Simulation summary

Formula & Symmetry & Case & Theory & Energy of defect formation with the Fermi level at the gap centre [eV] \\
\hline
monoclinic Ge2SiAs3 & C2/m, monoclinic & oxygen substituting for arsenic (OAs), site 4i at 0.34 0 0.33, in the growth that favours it most & r2SCAN+rVV10 with HSE06 band edges & 2.84 \\